Calculated properties

Formula & System & Theory & Remark & Thermodynamic transition level ε(0/-1) relative to the 4H-SiC valence band maximum [eV] & Thermodynamic transition level ε(0/-2) relative to the 4H-SiC valence band maximum [eV] & Thermodynamic transition level ε(-1/-2) relative to the 4H-SiC valence band maximum [eV] \\
\hline
O vacancy with added H and OH near the interface of SiO2 on the polar faces of 4H-SiC & d = 0.9 Å into a-SiO$_{2}$ from interface 1, 4H-SiC(0001) Si face / a-SiO$_{2}$ & TASK & one site in one model; one charge is only metastable; a lower structure may be missing; the same calculation in HSE06 missed its lab check & 3.40 & 3.27 & 3.14 \\